{"formula": "GaN", "case": "Mo replacing Ga, charge +2, spin 1/2, about Cs symmetry, nucleus: Ga with 4 N at 1.92 to 2.03 Å, 3.27 Å from the atom with the most spin", "xc": "DD-PBE0 on HSE06 geometries", "quadrupole coupling eQVzz/h of ⁶⁹Ga [MHz]": 31.6, "net spin on the atom (in its Voronoi cell) [electrons]": 0.002}